Calculated properties

compound & case & functional & remark & minimum Si–Cl bond length [Å] & longest Si–Cl bond [Å] & shortest Si–O_surf bond distance [Å] & longest adsorbate–surface Si–O bond [Å] & vertical offset Δz from the highest non-H atom of the pre-adsorption surface [Å] \\
\hline
clean β-Ga₂O₃(010) slab & Si atom (in Cl2Si; bonded to 2 Cl, and to 2 O of the surface) of reacted SiCl4 (split into Cl2Si (on O) and 2 × Cl (on Ga)), coverage 0.73 per nm² & r2SCAN+rVV10 & the surface is metastable, as it has a lower form; other products may be lower & 2.03 & 2.06 & 1.59 & 1.67 & 1.4 \\